First-principles data

Formula & System & Method & Remark & Result \\
\hline
gas-phase dissociative ionization e⁻ + Ru(allyl)I(CO)2 → RuI(CO)2⁺ + allyl + 2 e⁻ & - & B2GP-PLYP-D3(BJ)//ωB97X-D3(BJ) & not checked against measurements & thermochemical threshold energy at 0 K 11.03 eV \\
reaction cyclo[C(CF3)CHC(CF3)OSiHO]* → SiHOC(CF3)(CHC(CF3)(O))* on Cu(111) & - & harmonic transition-state theory on rev-vdW-DF2 & this method missed its lab check on barriers & log10 of the forward rate constant in s⁻¹ (200 °C) 2.6; log10 of the forward rate constant in s⁻¹ (300 °C) 4.4; log10 of the forward rate constant in s⁻¹ (400 °C) 5.7; log10 of the backward rate constant in s⁻¹ (300 °C) 12.3 \\
gaseous SiMe3 & name: trimethylsilyl radical & binary-encounter-Bethe (BEB) theory on Hartree-Fock orbitals with an ωB97M-V threshold & not checked against measurements & electron-impact ionization rate coefficient (Maxwellian electrons, kT = 2 eV) 7e-16 m³/s; electron-impact ionization rate coefficient (Maxwellian electrons, kT = 3 eV) 3.8e-15 m³/s; electron-impact ionization rate coefficient (Maxwellian electrons, kT = 5 eV) 2e-14 m³/s; electron-impact ionization rate coefficient (Maxwellian electrons, kT = 10 eV) 9.3e-14 m³/s \\
2-atom W cluster on the bare α-MoO$_3$(010) surface & lowest heaped or upright form & r2SCAN+rVV10 & - & shortest W-W distance within the cluster 2.26 Å; shortest distance to a surface O atom 1.99 Å; net Bader charge on the cluster 2.04 e; net Hirshfeld spin moment on the cluster 2.8 μB; adhesion energy against the free cluster frozen in this shape (positive if bound) 6.32 eV \\
O vacancy in a TiN(111)/orthorhombic Hf$_{0.5}$Zr$_{0.5}$O$_2$/TiN(111) stack with 5.6 extra O atoms per nm² & 3.8 Å from the electrode's outer plane at interface 2, in the orthorhombic Hf0.5Zr0.5O2, at a site bonded to 1 Hf + 2 Zr, 6.3×10¹³ per cm² & hybrid DFT (HSE06) & one site in one model; includes a false magnetism of the electrode & number of Bader electrons that the electrode gains from the defect -0.01; shortest distance across the vacancy, Zr-Zr 3.41 Å \\
regular Hf-O bond near the a-HfO$_2$/a-InGa$_3$Zn$_2$O$_8$ interface & 3.0 Å into the amorphous HfO2 from interface 1, total charge 0, reaction: Hf-O + H2 → Hf-H + H-O & hybrid DFT (HSE06) & one path at one site in one model; not checked against measurements & energy of the transition state relative to the neutral site alone and H2 in the gas 1.73 eV \\
wurtzite AlN co-doped with Zn (8.33% of cation sites) and Zr (8.33% of cation sites) & (0001) film at -2% biaxial strain, one quasi-random Al40Zn4Zr4N48 cell, single domain & r2SCAN+rVV10 & - & clamped-ion piezoelectric constant e33 -0.64 C/m²; internal-strain part of the piezoelectric constant e33 2.03 C/m²; clamped-ion elastic constant C33 476 GPa \\
α-cristobalite SiO2(101) with 2.4 OSiMe3 and 2.4 OH per nm² & C atom (in C4F6; bonded to F and 2 C, and to Si of the surface) of reacted hexafluorobutadiene (turned into C5H3F6 (with CH3 from the slab, on Si)), coverage 0.61 per nm² & PBEsol ΔSCF on r2SCAN+rVV10 geometries & not checked against measurements; one of several forms of this termination; other products may be lower & core-level C 1s binding-energy shift (relative to C bonded to 2 C and F in gaseous C4F6) -2.11 eV \\